{"compound": "a-SiO2 terminated by OH at an areal density of 4.1 nm⁻²", "system": "band of the O-H stretch of hydrogen-bonded OH bonded to Si (the higher in wavenumber of 2 such; one mode per cell) at the reacting site before the step O-H* + O-MoCl4* → (O)2MoCl3* + HCl (earlier: MoCl5 binds at O-H and loses Cl as HCl), 1.5 nm² per periodic cell", "method": "rev-vdW-DF2", "remark": "one small patch, and a learned potential made the glass", "mean internuclear distance r of the bonds taking part in the stretch [Å]": 0.980}